## Sr6N3H2Br in P-3m1
r2SCAN + SOC results
valence spin splitting: 0.00 meV
valence spin splitting coefficient α: 0.00 eV Å
conduction spin splitting: 0.00 meV
conduction spin splitting coefficient α: 0.00 eV Å

## Cd2B2O5 in P-1
r2SCAN + SOC results
valence spin splitting: 0.00 meV
valence spin splitting coefficient α: 0.00 eV Å
conduction spin splitting: 0.00 meV
conduction spin splitting coefficient α: 0.00 eV Å

## MgO (magnesium oxide) in P6_3/mmc
r2SCAN + SOC results
valence spin splitting: 0.00 meV
valence spin splitting coefficient α: 0.00 eV Å
conduction spin splitting: 0.00 meV
conduction spin splitting coefficient α: 0.00 eV Å

## cesium rubidium copper arsenide CsRbCuAs in P2_1/m
r2SCAN + SOC results
valence spin splitting: 0.00 meV
valence spin splitting coefficient α: 0.00 eV Å
conduction spin splitting: 0.00 meV
conduction spin splitting coefficient α: 0.00 eV Å

## NiSi3P4 in I-42m
r2SCAN + SOC results
valence spin splitting: 0.00 meV
conduction spin splitting: 2 meV
conduction spin splitting coefficient α: 0.16 eV Å

## (C6H10N2)Br2 in P-1
r2SCAN + SOC results
valence spin splitting: 0.00 meV
valence spin splitting coefficient α: 0.00 eV Å
conduction spin splitting: 0.00 meV
conduction spin splitting coefficient α: 0.00 eV Å

## SrGeP2 in C2/c
r2SCAN + SOC results
valence spin splitting: 0.00 meV
valence spin splitting coefficient α: 0.00 eV Å
conduction spin splitting: 0.00 meV
conduction spin splitting coefficient α: 0.00 eV Å

## mercury zinc selenide HgZnSe2 in Pmn2_1
r2SCAN + SOC results
valence spin splitting: 0.00 meV
valence spin splitting coefficient α: 0.06 eV Å
conduction spin splitting: 0.00 meV
conduction spin splitting coefficient α: 0.23 eV Å